DFT results

| formula | system | functional | remark | result |
|---|---|---|---|---|
| non-crystalline HfO2 on top of a single WSe2 monolayer | W atom (bonded to 1 H at 1.86 Å and 5 Se at 2.47 to 2.57 Å; bonded to the added H; 3.2 Å into the monolayer WSe2 from the other interface) at a Se vacancy with added 2 H (charge 0; 2.0 Å into the monolayer WSe2 from the interface) in a stack | PBEsol ΔSCF on HSE06+D3(BJ) geometries | atoms' shifts narrowly missed their lab check; one small model of the interface | W 4f core-level binding-energy shift relative to the mean line inside the defect-free monolayer WSe2 0.13 eV; initial-state part of the W 4f shift (relative to the mean line inside the monolayer WSe2 without the defect) 0.15 eV; final-state (screening) part of the W 4f shift (relative to the mean line inside the monolayer WSe2 without the defect) -0.02 eV |
| monoclinic HfO2 | W_{Hf}-Mg_{Hf}, charge 0, atom: W with 7 O at 1.82 to 2.22 Å, part of the defect | PBEsol ΔSCF on r2SCAN geometries | such values missed their lab check, which had only other elements | W 4f XPS chemical shift vs. W on the Hf site (q = +2) -0.54 eV |
| orthorhombic-phase Hf0.5Zr0.5O2 layer contacted on both sides by tungsten (001) | W atom (bonded to 1 O at 2.09 Å, 6 W at 2.50 to 3.14 Å and 1 La at 3.41 Å; bonded to the added La; in the electrode's outer plane that the polarization points towards) at La on Hf's site (2.4 Å into the orthorhombic Hf0.5Zr0.5O2 from the electrode's outer plane that the polarization points towards) in a stack | PBEsol ΔSCF on r2SCAN geometries | atoms' shifts narrowly missed their lab check; one small model of the interface | change in the same atom's W 4f binding energy on introducing the defect -0.18 eV; W 4f ΔBE, initial-state part (with defect minus without, same atom) -0.17 eV; final-state (screening) contribution to the W 4f binding energy shift relative to the same atom in the defect-free structure -0.01 eV |
| 2H-WS2 | Mo_{W}-C_{S}, 2H polytype, at the measured lattice, charge 0, atom: W with 1 C at 2.02 Å and 5 S at 2.41 to 2.43 Å, 2.0 Å from the defect | PBEsol ΔSCF on r2SCAN geometries | such values missed their lab check, which had only other elements | W 4f binding energy shift with respect to the pristine bulk -0.19 eV |